Simulation summary

## wet-etch reaction in which aqueous HF2⁻ breaks the Si-Si bond of silicon modeled as a Si(SiH3)F2-SiH3 cluster, 6 further explicit waters, etchant at 1 mol/L, associative path
LC-ωPBE-D3(BJ)/SMD//B3LYP-D4 results
remark: this method missed its lab check; rough, as its top isn't a saddle; B3LYP-D4 and ωB97M-V disagree, so the saddle may be misplaced
Gibbs energy barrier at 25 °C (largest rise from the reactants or any minimum reached first): 65.9 kJ/mol
log10 of the Eyring rate per bond in s⁻¹ (25 °C, 1 mol/L of etchant): 1.2

## m-HfO2, complex formed by Sr substituting for Hf and Cu at an interstitial site (Sr(Hf)–Cu(i)), charge 0, spin 1/2, about C1 symmetry, nucleus: Cu with 4 O at 1.90 to 1.93 Å and 2 Hf at 2.55 Å, part of the defect and with the most spin
PBEsol on HSE06 geometries results
net spin on the atom (in its Voronoi cell): 0.503 electrons

## Al2Sc (space group Fd-3m), freestanding 0.65-nm-thick (111)-oriented thin film, 5 atomic layers, both faces Al-terminated and cut 1.64 Å above the next Sc layer
RPBE on rescaled r²SCAN geometries results
remark: this method missed its lab check on elements' work functions
work function: 4.33 eV

## (0001) LaF3 surface, ligand transfer F* + Al(CH3)3 → CH3* + AlF(CH3)2, which hands CH3 to a top La atom (originally bonded to 9 F; already with 1 CH3 in place of as many F), 1.33 nm² cell
r²SCAN+rVV10 results
remark: the ligand ends on another atom
zero-point correction to the reaction energy (from the separated reactants to the separated products): 0.00 eV

## amorphous oxide of In and Ga in the atomic ratio 1:2, Ga atom (bonded to 5 O; 2.33 Å from the defect) at an O vacancy with one H 4.3 Å away (charge +1; as H on metal; the missing O was bonded to 1 In and 2 Ga; the metals nearest to the vacant site are Ga at 1.9 Å, In at 2.0 Å, Ga at 2.3 Å, In at 2.9 Å and Ga at 3.5 Å)
LAK on r²SCAN geometries results
remark: such values missed their lab check; a learned potential made the glass
quadrupole coupling C_Q of ⁷¹Ga: 9.8 MHz

## N2H4* on Ru(10-15) at an EtCp precoverage of 1.8 nm⁻², 1.69 nm² cell
optB88-vdW//rev-vdW-DF2 results
remark: the same calculation in rev-vdW-DF2 missed its lab check on clean surfaces; the clean surface's cell may differ in width
change in adsorption energy from the clean surface (positive if weaker): 0.50 eV

## Si(111) surface terminated by one H per top-layer Si, after replacement of 5.2 per nm² of the H by Cl, one impact of a neutral 25 eV Ar atom, incident along the normal, aimed at a point 0.1 Å from the highest Si atom, on a line that passes 0.10 Å from H 1.5 Å above the top and 0.10 Å from Si at the top, slab at 0 K
r²SCAN+rVV10 on r²SCAN geometries results
remark: not checked against measurements; one trajectory, not a mean
lasting energy change (of the relaxed slab and whatever left it, at rest, over the untouched slab and the free projectile): 9.19 eV

## Ti2N (space group P42/mnm), anti-rutile-type structure, in shear on (010) along [001], other stresses relaxed
r²SCAN results
distance between the Ti-N neighbours that the load stretches most (at 17.5% shear strain): 2.167 Å
distance between the Ti-N neighbours that the load stretches most (at 18.4% shear strain): 2.170 Å
distance between the Ti-N neighbours that the load stretches most (at 19.2% shear strain): 2.163 Å
distance between the Ti-N neighbours that the load stretches most (at 21% shear strain): 2.159 Å

## C diffusion along the Σ11 (113)[1-10] symmetric tilt grain boundary in fcc Au
RPBE results
remark: the same calculation in r2SCAN missed its lab check
energy of the substitutional C above the most stable state of C there: 0.13 eV
energy of the interstitial C above the most stable state of C there: 0.00 eV

## gas-phase dissociative ionization e⁻ + GaMe(Me-amd) → Ga(Me-amd) + CH3⁺ + 2 e⁻, Me-amd: N,N'-dimethylacetamidinato
CCSD(T)//ωB97X-D3(BJ) results
remark: not checked against measurements
thermochemical threshold energy at 0 K: 11.10 eV

## reaction Al(CH3CH(CH2)CH3)3* → Al(CH3CH(CH2)CH3)2* + CH3CH(CH2)CH3* on Al/Ni-terminated NiAl(110) precovered with 1.2 iPr-dad per nm², 1.64 nm² cell, iPr-dad: 1,4-diisopropyl-1,4-diazabutadiene
harmonic transition-state theory on r²SCAN+rVV10//rev-vdW-DF2 results
remark: the same calculation in rev-vdW-DF2 missed its lab check on clean surfaces' barriers; any barrier to entering the layer is left out; may be too fast, as any rise to the separated fragments isn't counted
log10 of the reaction probability per collision from the gas (300 °C, if the layer doesn't block it): -1.0

## α-cristobalite SiO2(101) with 4.9 single silanols per nm², C atom (in C12H14Y; bonded to 3 C and Y; one of 2 alike) of the adsorbed product of the step O-H* + Y(MeCp)3 → O-Y(MeCp)2* + MeCpH, coverage 0.61 per nm²
PBEsol ΔSCF on r²SCAN+rVV10 geometries results
remark: its lab check passed, but had no case like this; the product may have lower forms
core-level C 1s binding energy (from the vacuum level of the adsorbate-free surface, calibrated to one measured line): 289.56 eV